Simulation summary

compound & symmetry & case & theory & remark & result & measured \\
\hline
Ru$_2$Co$_3$Ag & P4/mmm, #123 & - & MS2 & - & near-E$_F$ spin polarization -17.10 %; largest local magnetic moment (spin contribution) 1.767 Bohr magnetons & - \\
Pt$_6$AuMn & Fm$\bar{3}$m, #225 & - & SCAN & not the ground state & near-E$_F$ spin polarization -11.89 %; largest local magnetic moment (spin contribution) 4.122 Bohr magnetons & - \\
TiHg & P4/mmm, #123 & - & DFT-r2SCAN & - & near-E$_F$ spin polarization 22.03 %; largest local magnetic moment (spin contribution) 1.011 Bohr magnetons & - \\
Ti$_3$Rh & Fm$\bar{3}$m, #225 & - & HSE12s & not the ground state & near-E$_F$ spin polarization -29.36 %; shear modulus (VRH average) 83.36 GPa; Young's modulus (Voigt–Reuss–Hill average) 212.7 GPa; elastic constant C$_{11}$ 298.7 GPa; elastic constant C$_{12}$ 87.51 GPa; elastic constant C$_{44}$ 71.13 GPa & - \\
HfIrPtNi & Pmmm, #47 & - & r²SCAN+rVV10 & - & near-E$_F$ spin polarization -54.49 %; largest local magnetic moment (spin contribution) 0.514 Bohr magnetons & - \\
FeAuBi$_3$ & P2$_1$/m, #11 & - & DFT-PBEsol & - & near-E$_F$ spin polarization -20.57 %; shear modulus (VRH average) 21.13 GPa; Young's modulus (Voigt–Reuss–Hill average) 57.07 GPa; largest local magnetic moment (spin contribution) 1.987 Bohr magnetons; ν$_H$ 0.350; polycrystalline longitudinal sound velocity 2.752 km s⁻¹ & - \\
Cr$_2$Ni$_5$Pt & I4/mmm, #139 & - & DFT-r2SCAN & doubtful & near-E$_F$ spin polarization 71.85 %; enthalpy of mixing ΔH$_{mix}$ from the Pm$\bar{3}$m end members CrPt$_3$ and CrNi$_3$ -15.34 meV per atom & - \\
SrFeF$_6$ & R$\bar{3}$, #148 & - & AM05 & - & near-E$_F$ spin polarization -100 %; largest local magnetic moment (spin contribution) 1.723 Bohr magnetons & - \\
Ti$_3$CoRh$_2$ & P4/mmm, #123 & - & BEEF-vdW & doubtful & near-E$_F$ spin polarization 8.83 % & - \\
MgTi$_2$Sn & P4/mmm, #123 & in the unit cell of MgSc$_2$Sn & DFT-r2SCAN & doubtful & near-E$_F$ spin polarization 49.07 % & - \\
rhombohedral lanthanum orthoferrite & R$\bar{3}$c, #167 & [0001] axis strained uniaxially by -2% & DFT-r2SCAN & - & near-E$_F$ spin polarization -16.32 %; largest local magnetic moment (spin contribution) 4.014 Bohr magnetons; ΔE vs. the undeformed cell 3.723 meV per atom; σ$_{uniaxial}$ (tensile > 0) -4.650 GPa & unstrained LaFeO3 (Pnma): ordered moment = 4.6 μB (for Fe) \\
CoPdCu$_2$N & P4/mmm, #123 & - & AM05 & - & near-E$_F$ spin polarization -58.61 %; largest local magnetic moment (spin contribution) 1.220 Bohr magnetons & - \\
MnAg2 & P4/nmm & - & DFT-r2SCAN & not the ground state; doubtful & near-E$_F$ spin polarization -48.28 % & - \\
FePdPt$_2$ & P4/mmm, #123 & uniaxially strained by +1.5% along [110], zero transverse strain & DFT-HSE06 & doubtful & near-E$_F$ spin polarization -35.59 % & - \\
V$_3$CrSe$_8$ & P$\bar{3}$m1, #164 & - & r²SCAN+rVV10 & - & near-E$_F$ spin polarization 74.06 %; highest zone-center phonon frequency of the computed cell 291.1 cm⁻¹; largest local magnetic moment (spin contribution) 2.810 Bohr magnetons & - \\
Mn$_4$Pd$_3$Pt & P4/mmm, #123 & - & HISS & not the ground state; doubtful & near-E$_F$ spin polarization -4.45 % & - \\
V$_2$Ag$_3$Au$_5$ & Amm2, #38 & - & DFT-PBEsol & - & near-E$_F$ spin polarization 10.98 % & - \\
TiMo2CN2 & P3m1 & - & BEEF-vdW & - & near-E$_F$ spin polarization -19.40 %; largest local magnetic moment (spin contribution) 0.235 Bohr magnetons & - \\
MoNi$_4$ & R$\bar{3}$m, #166 & - & DFT-r2SCAN & - & near-E$_F$ spin polarization -53.22 %; largest local magnetic moment (spin contribution) 0.792 Bohr magnetons & - \\
KTiF$_2$Br$_2$ & P4/mmm, #123 & - & DFT-r2SCAN & - & near-E$_F$ spin polarization 99.68 %; largest local magnetic moment (spin contribution) 0.773 Bohr magnetons & - \\
manganese aluminum (MnAl) & P4/mmm, #123 & at p = 15 GPa & DFT-HSE06 & - & near-E$_F$ spin polarization -37.19 %; largest local magnetic moment (spin contribution) 3.529 Bohr magnetons & MnAl (τ, P4/mmm) at ambient pressure: ordered moment = 1.94 μB (for Mn) \\
Ni7Cu & Fm-3m & on the lattice of Pd7Cu & DFT (LDA) & - & near-E$_F$ spin polarization -79.79 %; largest local magnetic moment (spin contribution) 0.637 Bohr magnetons & - \\
CaCo$_3$SnGe & P$\bar{6}$m2, #187 & in the unit cell of CaRh$_3$SnGe & DFT-HSE06 & doubtful & near-E$_F$ spin polarization -30.16 % & - \\
V$_4$RhAu$_3$ & I4/mmm, #139 & in the unit cell of Ta$_4$RhAu$_3$ & DFT-HSE06 & - & near-E$_F$ spin polarization -23.72 %; largest local magnetic moment (spin contribution) 2.383 Bohr magnetons & - \\
Ni$_2$AuCu & C2/m, #12 & - & rev-vdW-DF2 & - & near-E$_F$ spin polarization -34.90 %; largest local magnetic moment (spin contribution) 0.358 Bohr magnetons & - \\
Ni$_5$Ag$_3$ & Cmmm, #65 & in the unit cell of Pd$_5$Ag$_3$ & DFT-r2SCAN & - & near-E$_F$ spin polarization -69.10 % & - \\
Na$_2$TiCrSe$_4$ & P2/m, #10 & - & DFT-r2SCAN & - & near-E$_F$ spin polarization 99.93 %; largest local magnetic moment (spin contribution) 3.193 Bohr magnetons & - \\
MnNbAl & P63/mmc & on the lattice of TiNbAl & DFT-HSE06 & - & near-E$_F$ spin polarization 11.35 %; largest local magnetic moment (spin contribution) 4.016 Bohr magnetons & - \\
InCrO$_2$ & R$\bar{3}$m, #166 & biaxially strained by +1% in the (11$\bar{2}$0) plane & DFT-PBEsol & doubtful & near-E$_F$ spin polarization 68.91 % & - \\
ErFe2Si2 & I4/mmm & +1% biaxial strain in the (001) plane & DFT-HSE06 & - & near-E$_F$ spin polarization -1.70 %; largest local magnetic moment (spin contribution) 2.989 Bohr magnetons & - \\
BaIrSiO6 & P312 & - & DFT-r2SCAN & doubtful & near-E$_F$ spin polarization 64.06 % & - \\
CrFe$_5$Ir$_2$N$_2$ & I4/mmm, #139 & - & DFT-PBEsol & doubtful & near-E$_F$ spin polarization -21.48 %; shear modulus (VRH average) 140.1 GPa; Young's modulus (Voigt–Reuss–Hill average) 351.3 GPa; highest zone-center phonon frequency of the computed cell 701.2 cm⁻¹; largest local magnetic moment (spin contribution) 1.962 Bohr magnetons; ν$_H$ 0.254 & - \\